the reaction RhCp(CO)2* → Rh(cyclo[CCHCHCHCH])(CO)2* + H* on Rh(211) precovered with 11.2 H per nm² (1.78 nm² cell) was studied in r2SCAN+rVV10//rev-vdW-DF2 (remark: the same calculation in rev-vdW-DF2 missed its lab check on clean surfaces' barriers; an adsorbate's ring lies on the surface, and has nearly left its metal; the barrier may be too low, as DFT didn't follow the whole path; DFT didn't follow the whole path; the saddle is mainly another motion than the bond's breaking; the slab's lower magnetic state isn't used), where its E_a from the adsorbed reactant equals 0.82 eV.
the ethyl-to-ethylidene step CpRu(CO)2Et* → CpRu(CO)2(CHCH3)* + H* on Ru(10-15) with a precoverage of 4.1 C₂H₅ per square nanometre (1.69 nm² cell) was studied in rev-vdW-DF2 (remark: this method missed its lab check on clean surfaces' barriers), where its E_a from the adsorbed reactant equals 0.05 eV.
the elementary step NH* → H* + N* on NH/Ir(211) (9.1 NH nm⁻² preadsorbed) (1.09 nm² cell) was studied in r2SCAN+rVV10//rev-vdW-DF2 (remark: the same calculation in rev-vdW-DF2 missed its lab check on clean surfaces' barriers; the barrier may be too high, as the path starts above the reactants' lowest state; the layer rearranges into a higher form than its reference, and a lower one may exist), where its E_a from the adsorbed reactant equals 1.25 eV and its transition-state destabilization relative to the clean surface, both energies referenced to the gas (positive = less stable) equals 1.33 eV.